[PBE0-D3(BJ)/SMD//B3LYP-D4] OH⁻-induced Si–N scission of Si(NHSiH3)(OSiH3)(OH)-NHSiH3 (SiON cluster model) in water, 1 M etchant, 3 more waters treated explicitly, associative channel (remark: this method missed its lab check; the change with temperature is unreliable; ωB97M-V's Si-N barriers are far below those from measured etch rates): log10 of the pseudo-first-order Eyring rate constant per bond in s⁻¹ at 80 °C and 1 mol/L etchant = 4.6
[r2SCAN-D4/SMD//B3LYP-D4] Si–N bond-breaking reaction between H3PO4 and Si(OH)3-NH2 (silicon nitride in the cluster approximation) under aqueous conditions, 1 further explicit water, etchant at 1 mol/L, associative path (remark: this method missed its lab check; the change with temperature is unreliable; ωB97M-V's Si-N barriers are far below those from measured etch rates): log10 of the pseudo-first-order Eyring rate constant per bond in s⁻¹ at 80 °C and 1 mol/L etchant = 9.3, log10 of the pseudo-first-order Eyring rate constant per bond in s⁻¹ at 160 °C and 1 mol/L etchant = 10.2